{"compound": "KAuF₄ (potassium tetrafluoroaurate)", "space_group": "I4/mcm, No. 140", "method": "r2SCAN", "vibrational free energy (50 K) [meV/atom]": 45, "vibrational free energy (100 K) [meV/atom]": 40, "vibrational free energy (200 K) [meV/atom]": 22, "vibrational free energy (298 K) [meV/atom]": -6, "vibrational free energy (600 K) [meV/atom]": -131, "vibrational free energy (1000 K) [meV/atom]": -355}